compound, symmetry, system, functional, remark, result
Co9TiTa2, P-3m1, -1.5% biaxial strain in the (0001) plane, mBEEF, -, DOS near EF (about ±0.4 eV) 0.700 states/eV per atom
Ti3Nb2HfN6, P312, -, r2SCAN, -, DOS near EF (about ±0.4 eV) 0.530 states/eV per atom
CaBaP2As2, P-1, -, BEEF-vdW, -, DOS near EF (about ±0.4 eV) 0.208 states/eV per atom; mixing energy relative to BaPAs and CaPAs in the P21/m structure 40.90 meV atom⁻¹
GaZn2Ir6Hf3, Immm, -, PBEsol, -, DOS near EF (about ±0.4 eV) 0.299 states/eV per atom; G_Hill 79.40 GPa; VRH-averaged elastic modulus E 214.0 GPa; Voigt-Reuss-Hill Poisson ratio ν_VRH 0.347; longitudinal sound velocity vl (polycrystalline) 4.457 km/s; transverse elastic wave velocity in the polycrystal 2.155 km/s
CuCN2, Cmcm, on the lattice of NiCN2, BLYP, -, DOS near EF (about ±0.4 eV) 0.526 states/eV per atom
Nb4S3Se5, P3m1, +1.2% uniaxial strain along [1-100], rVV10, -, DOS near EF (about ±0.4 eV) 0.750 states/eV per atom; strain-induced change in total energy 1.288 meV atom⁻¹; longitudinal stress in uniaxial tension (+) or compression (−) 1.454 GPa
Cu4Cd4As3P, I4mm, on the lattice of Mg4Cu4As3P, PBEsol, -, DOS near EF (about ±0.4 eV) 0.259 states/eV per atom
In8Au3Cu, Pm-3m, -, WC, -, DOS near EF (about ±0.4 eV) 0.324 states/eV per atom
Al4AuPt5Ca2, Cmmm, -, r2SCAN, doubtful, DOS near EF (about ±0.4 eV) 0.280 states/eV per atom; mixing energy relative to CaPt3Al2 and CaAu3Al2 in the P6/mmm structure 3.080 meV atom⁻¹
Sc6As2PSe3, C2/m, +2.4% uniaxial strain along [100], LDA, -, DOS near EF (about ±0.4 eV) 0.390 states/eV per atom; strain-induced change in total energy 5.029 meV atom⁻¹; longitudinal stress in uniaxial tension (+) or compression (−) 3.616 GPa
OsNb11, Immm, -, vdW-DF3-opt1, -, DOS near EF (about ±0.4 eV) 1.090 states/eV per atom
Al2CdSe4, Cccm, -, PBEsol, -, DOS near EF (about ±0.4 eV) 0.097 states/eV per atom